Simulation summary

formula  theory  energy of a Pnma structure above this one [eV/atom]
β-ZrSi  rev-vdW-DF2  0.001